PBEsol+D3(BJ) run on Ag2Au6Sn (space group Imm2) (remark: doubtful: it includes the strain energy of another functional's geometry) finished: energy of mixing from Au8Sn and Ag8Sn in the I4/mmm structure = -30.49 meV/atom